First-principles data

According to HISS, Vac_{O}-Si_{Hf} in m-HfO2 (on the O site with 3 Hf neighbours at a mean 2.08 Å, net spin 1 μB at charge -1 and 0 μB at charge -2) has a generalised configuration coordinate offset ΔQ between the -1 and -2 charge states of 2.45 amu^½ Å and a ΔR_max between charge states -1 and -2 of 0.13 angstrom.
At the ωB97M-V/C-PCM//B3LYP-D4 level, the aqueous-phase hydrolysis of the Zr-O linkage by H3O⁺ in the Zr(OH)3-OZr(OH)3 cluster representing ZrO2 (1 further explicit water, etchant at 1 mol/L, hydrolysis) (remark: this method missed its lab check; a structure keeps a stray imaginary mode; includes the metal's uptake of water; the metal may hold too few waters; with so few waters the separated reactants lie too high, so the etchant seems too reactive; forms with a further bridge, which can be much lower, were left out) shows a Gibbs energy change ΔG for forming the prereaction complex from the separated reactants at 25 °C of -99.6 kJ mol⁻¹.
According to r²SCAN, germanium diffusion via vacancies in Pd2Si in #189 (on Pd's site, paired with a vacancy of Pd) (remark: this method missed its lab check) has an E_a for diffusion at constant c_v of 0.53 eV.
According to PBEsol ΔSCF on r²SCAN+rVV10 geometries, a surface Rh atom (bonded to 9 Rh, and to 2 C of the adsorbate; 0.2 Å above the adsorbate-free surface's top heavy atom) beside intact adsorbed CpH on pristine Rh(111) (coverage 1.01 per nm²) (remark: its lab check passed, but had no case like this) has a Rh 3d5/2 core-level binding energy relative to E_F (calibrated against one experimental peak) of 307.15 eV and an E_B(Rh 3d5/2) − E_B(substrate Rh 3d5/2) of -0.07 eV.
According to r²SCAN+rVV10, polar orthorhombic (Pca21) Hf0.5Zr0.5O2 with Al on 3.12% of the cation sites, Gd on 3.12% of the cation sites and compensating vacancies on 1.56% of the O sites (stress-free, one quasi-random Hf15Zr15AlGdO63 cell) has an average effective coordination number of Al of 4.9, a mean bond length of aluminum atoms of 1.882 angstrom, an average effective coordination number of Hf of 6.7, a mean bond length of hafnium atoms of 2.127 angstrom, an average effective coordination number of Zr of 6.5 and a mean bond length of zirconium atoms of 2.140 angstrom.
According to r²SCAN on HSE06 geometries, Re_{Ti} in tetragonal O3SrTi in #140 (charge +1, spin 1, about C1 symmetry, nucleus: Ti with 6 O at 1.90 to 2.00 Å, 3.91 Å from the atom with the most spin) (remark: some of the distortion may be the host's own) has a Voronoi spin population of the atom of 0.055 electrons.
According to rev-vdW-DF2, Ti(CH3CH(CH3)O)4 on Si/Ti-terminated Ti5Si3(0001) (remark: this method missed its lab check) has an E_ads (negative if bound) of -3.74 eV and an E_form using solid Ti and CH4, H2O and H2 gases as references of 0.50 eV.
At the PBEsol level, randomly placed Cl atoms on Ir sites in cubic Ir in Fm-3m, no. 225 (defect-to-lattice-site ratio 2.9:100) shows a smallest nearest-neighbour separation between chlorine atoms of 2.67 angstrom, a smallest separation between any chlorine atom and its nearest iridium neighbour of 2.24 angstrom and a smallest nearest-neighbour separation between iridium atoms of 2.60 angstrom.
At the ωB97M-V/C-PCM//B3LYP-D4 level, the aqueous cleavage of the Si-N bond of Si(CH2SiH3)(OH)2-NHSiH3 (a cluster model of SiCN) by HF2⁻ with NH4⁺ (3 further explicit waters, etchant at 1 mol/L, its parts already together, associative path) (remark: this method missed its lab check; ωB97M-V's Si-N barriers are far below those from measured etch rates) shows an overall free-energy barrier ΔG‡ (25 °C, largest climb from the reactants or any earlier minimum) of 68.5 kJ mol⁻¹ and a log10 of the Eyring rate constant per bond (s⁻¹) at 25 °C and 1 M preassociated etchant of 0.8.
At the HSE06 level, Tc on Si's site in 4H-SiC in P63mc (4H polytype, charge 0, spin 1/2, on the quasi-cubic site of Si, about C1 symmetry, nucleus: C with 3 Si at 1.87 to 1.89 Å and 1 Tc at 1.97 Å, 1.97 Å from the atom with the most spin, mean of 2 alike) shows a ¹³C hyperfine A-tensor eigenvalue closest to zero of -9.49 MHz, an intermediate-magnitude principal value of the ¹³C hyperfine tensor of -15.3 MHz, a largest-magnitude principal component of the carbon-13 HFC tensor of -16.2 MHz and a core spin-polarisation contribution to the ¹³C Fermi contact term of 0.69 MHz.
At the r²SCAN level, an O atom (bonded to 3 Ga at 1.86 to 1.99 Å) in amorphous gallium-zinc oxide (5:1 Ga:Zn) (defect-free, quenched sample 5) (remark: such values missed their lab check; a learned potential made the glass) shows a C_Q(¹⁷O) of 5.72 MHz and a η (EFG) of 0.28.
According to r²SCAN, Vac_{Ga}-S_{O} in monoclinic Ga2O3 (on the Ga site with 4 O neighbours at a mean 1.84 Å and the O site with 3 Ga neighbours at a mean 1.87 Å, net spin 0 μB at charge +1 and 1 μB at charge 0) (remark: one charge is never the lowest (negative U); the same atoms are lower as another defect; it has rearranged away from the named sites) has a generalised configuration coordinate offset ΔQ between the +1 and 0 charge states of 3.90 amu^½ Å and a ΔR_max between charge states +1 and 0 of 0.51 angstrom.
At the HSE06 on r²SCAN geometries level, an O atom (bonded to 2 In, 1 Ga and 1 Zn at 1.84 to 2.30 Å) in non-crystalline In–Ga–Zn oxide with [In]:[Ga]:[Zn] = 2:1:3 (defect-free, quenched sample 5) (remark: such values missed their lab check; a learned potential made the glass; the sign means little, as η is near 1) shows a C_Q(¹⁷O) of -2.56 MHz.
At the binary-encounter-Bethe (BEB) theory on G0W0 levels//ωB97X-D3(BJ) level, gaseous RhCl2(NH2) (name: amidodichlororhodium) (remark: not checked against measurements; a ground state's spin is unsure) shows a Maxwellian-averaged ionization rate coefficient at an electron temperature of 2 eV of 5.1e-16 m³/s, a Maxwellian-averaged ionization rate coefficient at an electron temperature of 3 eV of 4e-15 m³/s, a Maxwellian-averaged ionization rate coefficient at an electron temperature of 5 eV of 2.4e-14 m³/s and a Maxwellian-averaged ionization rate coefficient at an electron temperature of 10 eV of 1.2e-13 m³/s.
According to r²SCAN+rVV10, the band of the bend of CH bonded to two C and Ru (the 4th highest in wavenumber of 5 such; 2 modes per cell) at the reacting site after the step O-H* + Ru(EtCp)2 → O-Ru(EtCp)* + EtCpH on hydroxylated α-Al2O3(0001) with a bridging OH density of 15.3 nm⁻² (1.4 nm² cell) (remark: the product may have lower forms) has a proportion of the band due to the named motion of 51 %.
According to rev-vdW-DF2, CH3O on the (110) surface of molybdenum precovered with 1.8 CH2CHCHCH2 species per nm² (1.12 nm² cell) (remark: the layer has a lower arrangement that the search missed) has a sum of net atomic Bader charges over the adsorbate of -0.64 e, a work function shift upon adsorption of -0.35 eV and an ω_max of the adsorbate (harmonic) of 2990 1/cm.
According to PBEsol, P diffusion along the Ir(111)/O-terminated α-quartz SiO2(0001) coincidence interface (matched at 13:4 surface cells, rotated by 13.9°, SiO2 strained by -0.4% and -0.4%) (remark: the same calculation in r2SCAN missed its lab check; an idealized interface; metastable, as the host can rebuild around the defect) has a diffusion activation energy along [-101], including any defect formation of 1.50 eV, a diffusion activation energy along [1-21], including any defect formation of 1.50 eV, an activation energy in the easiest direction minus the bulk value of -1.09 eV and an effective boundary activation energy with segregation, Q_gb + E_seg, minus the bulk activation energy (lowest-Q direction) of -4.55 eV.
At the LAK with a full core hole on r²SCAN geometries level, an O atom (neighbours Ga at 1.89 Å (which has 5 O), Ga at 1.89 Å (4 O), In at 2.10 Å (5 O)) in amorphous In-Ga oxide (In:Ga = 1:1) (defect-free, quenched sample 6, 1 eV broadening, energy scale calibrated to ZnO's measured peak) (remark: such values missed their lab check; a learned potential made the glass) shows an E_onset (O K-edge, σ = 0.25 Mb) of 531.85 eV, a normalized first moment of the O K-edge XAS spectrum over 528–548 eV of 538.55 eV, a photon energy of the 1st of 2 absorption maxima at the oxygen K edge of 534.5 eV and an energy of the 2nd of 2 maxima in the oxygen K-edge X-ray absorption spectrum of 538.4 eV.
At the r²SCAN+rVV10 level, the band of the antisymmetric N-C stretch of CH3 bonded to N (3 modes per cell) at the reacting site after the step O-H* + Hf(NMe2)4 → O-Hf(NMe2)3* + HNMe2 on 2×1-reconstructed (100) face of germanium with each row consisting of identically oriented OH–Ge–Ge–H dimers (1.3 nm² cell) (remark: the product may have lower forms) shows an average interatomic distance in the bonds that stretch of 1.450 angstrom and a bond-projected interatomic force constant in Cartesian coordinates of 20.4 eV/Å².
According to r²SCAN, α-phase Ga2O3 (space group R-3c) with 6.25% of the Ga atoms replaced by Ce (2.6×10²¹ cm⁻³) (periodic array of neutral dopants, at the undoped r2SCAN lattice, no spin-orbit coupling) (remark: the same calculation in HSE06 missed its lab check; the band is ill-defined, so it's taken as rigid; dopant states pin the Fermi level, so the carrier count is an estimate) has a Fermi level position above the VBM of 4.318 eV.
According to PBEsol, the band of the symmetric Hf-C stretch of CH bonded to two C and Hf (mixed with the skeletal bend at Hf bonded to five C and three O; one mode per cell) at the reacting site after the step O-Hf(C5H5)(NMe2)(OH)* + H2O → O-Hf(C5H5)(OH)2* + HNMe2 (earlier: HfCp(NMe2)3 binds at O-H and loses NMe2 as HNMe2, then H2O replaces the grafted group's NMe2 with OH, releasing HNMe2) on (101)-oriented alpha-cristobalite SiO2 with 4.9 Q3 Si-OH surface sites per nm² (1.6 nm² cell) (remark: not checked against measurements; the product may have lower forms; less sure, as it couples to atoms that were held) has an IR intensity per cell with the field normal to the surface of 16 km/mol.
At the r²SCAN on r²SCAN+rVV10 geometries level, the reaction Mg-O + NH3 → Mg-NH2 + H-O of one molecule with one Mg-O bond in MgSiO3 in non-crystalline form (at one 2.09 Å bond picked as typical, with the attacked Mg bonded to 5 O, and the leaving O to 1 Si and 3 Mg at angles of 91°, 95° and 104° to the bond) (remark: not checked against measurements; a learned potential made the glass; other bonds change too; the search is unsure in glasses with a metal) shows an encounter complex energy relative to the infinitely separated molecule and glass of 2.13 eV.
At the TASK level, interstitial H near the interface of amorphous La2O3 on amorphous SiO2 (4.2 Å into the amorphous SiO2 from interface 1, bonded to 1 O at charge +1, bonded to 1 Si at charge -1) (remark: one site in one model; not converged with the cell's size; its depth differs with its charge; the same calculation in HSE06 missed its lab check) shows an effective U for charge state 0 of -1.82 eV.
At the r²SCAN level, an O vacancy near the interface of ZrO2/SiO2 on Si(001) (0.1 Å into the amorphous SiO2 from interface 3, the second interface of SiO2 with ZrO2, at a site bonded to 3 Zr) (remark: one site in one model; shallow levels aren't counted) shows a thermodynamically stable charge state with the Fermi level at the Si valence band maximum of 1 e and a q at E_F = E_CBM of Si of 0.00 e.
According to BEEF-vdW on rescaled rev-vdW-DF2 geometries, interstitial oxygen just below the aluminum-terminated (100) surface of NiAl (1.5 O atoms/nm², most stable site 2.15 to 4.3 Å deep) (remark: the same calculation in rev-vdW-DF2 missed its lab check on pure metals; the clean slab may be magnetic) has an O absorption energy relative to H2O(g) − H2(g) (negative if exothermic) of 1.42 eV.
At the r²SCAN level, osmium diffusing interstitially in N6Ta5 in #193 shows a Q_Bader(Os), lowest-energy state of 0.97 e, a m_Os, lowest-energy state of 0 μ_B, a defect relaxation volume in the ground state of 7.4 Å³, a d_min(Os-N) in the lowest-energy configuration of 2.11 angstrom and a d_min(Os-Ta) in the lowest-energy configuration of 2.74 angstrom.
At the DD-PBE0 on HSE06 geometries level, H_{i}-C_{N} in c-BN (charge -1, spin 1/2, about Cs symmetry, nucleus: B with 1 C at 1.56 Å and 3 N at 1.58 to 1.59 Å, 2.16 Å from the atom with the most spin) (remark: this charge is never the stable one) shows an isotropic ¹¹B hyperfine coupling constant of 26.5 MHz, a ¹¹B anisotropic hyperfine constant b (A∥ = a + 2b) of 1.85 MHz, a nuclear quadrupole coupling constant of ¹¹B of -1.52 MHz and a Voronoi spin population of the atom of 0.039 electrons.
At the r²SCAN+rVV10 level, GaN(0001) with 75% of the surface Ga atoms terminated by OH and 25% by H2O, after adsorption of 1.0 HF/nm² (1.05 nm² cell) (remark: a rebuilt layer, which a real surface needn't reach; the polar slab has an unscreened field; the starting surface has a lower form) shows a LUMO level of the upper half of the slab relative to vacuum of -3.53 eV.
At the rev-vdW-DF2 level, the reaction NiCl2* + Si* → NiCl* + SiCl* on Ni/Si-terminated NiSi(111) precovered with 2.6 Si per nm² (1.16 nm² cell) shows a breaking Ni-Cl bond distance at the TS of 2.25 angstrom, a d_TS(Cl-Si), forming bond of 3.25 angstrom, an absolute value of the transition-state imaginary frequency, frozen slab of 50 1/cm, a transition-state net Bader charge of the adsorbate of -0.99 e and a ΔZPE‡ (forward) of -0.01 eV.
According to r²SCAN, Zn-doped InSb (F-43m, 4.5×10²⁰ cm⁻³, 3.12% of In sites substituted) (periodic array of neutral dopants, at the undoped r2SCAN+rVV10 lattice, no spin-orbit coupling) (remark: not checked against measurements) has an energy of the VBM above the Fermi level for the undoped host at the same hole concentration, assuming rigid bands of 0.200 eV and an electronic density of states at E_F from the undoped band structure, held rigid with the same number of valence band holes of 3.6e+21 per eV per cm³.
According to DD-r²SCAN, Ti_{Hf}-C_{O} in HfO4Zr in #7 (an ordered alloy, in its lowest form at each charge) (remark: not checked against measurements) has a charge-state -2 relaxation volume, Fermi level pinned to the valence band edge of 4.3 Å³, a V_rel (q = -2, E_F = CBM) of 0.0 Å³, a linear strain dependence of the formation energy under in-plane biaxial tension on (001), defect charge -2, Fermi level pinned at the valence band edge of -46 meV/% and a formation energy strain slope, uniaxial tension ∥ [100], q = -2, E_F − E_VBM = 0 of 25 meV/%.
At the PBEsol on HSE06 geometries level, Sn_{Si}-Pt_{Si} in Si (charge +1, spin 1/2, about Cs symmetry, nucleus: Si with 1 Pt at 2.34 Å and 3 Si at 2.34 to 2.39 Å, 4.04 Å from the atom with the most spin, mean of 2 alike) (remark: the isotropic part lacks core polarization) shows an isotropic hyperfine interaction with the ²⁹Si nucleus of -14.4 MHz and a ²⁹Si anisotropic hyperfine parameter b (with A∥ = a + 2b) of -5.57 MHz.